DFT results

Calculations on the sixth transition state in the aqueous cleavage of the Si-N bond of Si(NH2)3-NHSi(OH)3 (a cluster model of silicon nitride) by acid hydrolysis with H3O⁺ (3 further explicit waters, etchant at 1 mol/L, associative path; at this point: Si-N breaks) with ωB97M-V/SMD//B3LYP-D4 yield a Si-N Wiberg bond order (bond to the leaving group) of 0.15, a net atomic charge of the silicon centre from intrinsic atomic orbitals of 1.79 e and a net atomic charge of the leaving N from IAO population analysis of -1.02 e.
Calculations on the third transition state in the aqueous cleavage of the Si-N bond of Si(NH2)3-N(CH3)SiH3 (a cluster model of SiCN) by HF with H3O⁺ (3 further explicit waters, etchant at 1 mol/L, its parts already together, associative path; at this point: 2 H transfers) with ωB97M-V/SMD//B3LYP-D4 yield a Si-N Wiberg bond order (bond to the leaving group) of 0.67, a net atomic charge of the silicon centre from intrinsic atomic orbitals of 1.75 e and a net atomic charge of the leaving N from IAO population analysis of -1.02 e.
Calculations on the third intermediate in the aqueous cleavage of the Si-N bond of Si(NH2)3-N(SiH3)2 (a cluster model of silicon nitride) by HF2⁻ with NH4⁺ (3 further explicit waters, etchant at 1 mol/L, its parts already together, associative path; at this point: adduct) with ωB97M-V/SMD//B3LYP-D4 yield a Si-N Wiberg bond order (bond to the leaving group) of 0.60, a net atomic charge of the silicon centre from intrinsic atomic orbitals of 1.79 e and a net atomic charge of the leaving N from IAO population analysis of -1.32 e.
Calculations on the third transition state in the aqueous cleavage of the Si-N bond of Si(NHSiH3)2F-NHSiH3 (a cluster model of silicon nitride) by HO2⁻ (keeping its O-O bond) (3 further explicit waters, etchant at 1 mol/L, associative path; at this point: Si-N breaks) with ωB97M-V/SMD//B3LYP-D4 yield a Si-N Wiberg bond order (bond to the leaving group) of 0.18, a net atomic charge of the silicon centre from intrinsic atomic orbitals of 1.83 e and a net atomic charge of the leaving N from IAO population analysis of -0.99 e.